CCHC(C)CHCHCC* → CCHCCHCHCC* + C* on Ru(0001)
functional: optB88-vdW//rev-vdW-DF2
remark: not checked against measurements
reaction energy (each species adsorbed separately): -0.05 eV

decomposition of surface-bound MoF₄ to surface-bound MoF₃ and fluorine adatom on Mo(110)
functional: r2SCAN+rVV10//rev-vdW-DF2
remark: this method puts whole depositions too far uphill
reaction energy (each species adsorbed separately): -0.07 eV